At the hybrid DFT (HSE06) level, ordered Hg0.3125Cd0.6875P2 (P1) shows a theoretical direct band gap of 1.11 eV and a theoretical band gap including spin-orbit coupling of 1.11 eV.